Computed values

Within DD-PBE0 on HSE06 geometries, Rh on Hf's site in HfZrO4 in Pc (polar orthorhombic phase, Hf and Zr in alternate (001) planes, charge +1, spin 1, about C1 symmetry, nucleus: Zr with 7 O at 2.03 to 2.33 Å, 3.4 Å from the atom with the most spin) (remark: not checked against measurements; the sign means little, as η is near 1) is found to have an e²qQ/h (⁹¹Zr) of -26.1 MHz.
Within PBEsol on HSE06 geometries, the Nb_Zr–Sr_Zr pair in m-zirconia (charge 0, spin 1/2, about C1 symmetry, nucleus: Zr with 7 O at 2.04 to 2.32 Å, 3.91 Å from the atom with the most spin) (remark: this charge is never the stable one; the sign means little, as η is near 1) is found to have an e²qQ/h (⁹¹Zr) of 23.7 MHz.
Within HSE, the S_O–Zr_Si pair in alpha-quartz silica in P3_221, #154 (charge +1, spin 1/2, about C1 symmetry, nucleus: Zr with 5 O at 1.90 to 2.57 Å and 1 S at 2.75 Å, part of the defect, 2.75 Å from the atom with the most spin) is found to have an e²qQ/h (⁹¹Zr) of -80.2 MHz, an EFG asymmetry parameter η of 0.50, a site spin magnetisation (Voronoi-cell integration) of -0.011 electrons, a N_s↑ − N_s↓ in the atom's PAW sphere of -0.002 electrons and an atomic d spin population ρ_d (PAW sphere) of -0.006 electrons.
Within HSE, F on O's site next to Zr on Al's site in α-Al2O3 in R-3c (charge +1, spin 1/2, about C1 symmetry, nucleus: Zr with 5 O at 1.99 to 2.16 Å and 1 F at 2.12 Å, part of the defect and with the most spin) (remark: not checked against measurements) is found to have an e²qQ/h (⁹¹Zr) of -42.6 MHz and an EFG asymmetry parameter η of 0.27.